DFT results

According to HSE06, Cu2GaF6 (Pnnm) has a sizes of the largest moments within atomic spheres (Cu) of 0.44 μB.
At the r²SCAN shifted to the HSE06 gap level, magnesium orthotellurate (No. 14) shows a refractive index at 589 nm (along b) of 1.80, a refractive index at 589 nm (at 24° from a) of 1.82 and a refractive index at 589 nm (at 58° from c) of 1.82.
According to r2SCAN, HfRuGe2 (No. 55) has an electrons per atom (filled shells, Hf 5d) of 3.1, a band centre from the Fermi level (filled shells, Hf 5d) of -3.07 eV, an electrons per atom (filled shells, Ru 4d) of 7.5, a band centre from the Fermi level (filled shells, Ru 4d) of -2.96 eV, an electrons per atom (filled shells, Ge 4s) of 1.3 and a band centre from the Fermi level (filled shells, Ge 4s) of -9.53 eV.
According to r2SCAN, ordered Mg0.5Hg0.5S (No. 122) has an energy above hull of 36 meV/atom, a cohesive energy of 2.94 eV/atom, a density of 4.95 g/cm³ and a formation energy with spin-orbit coupling of -0.930 eV/atom.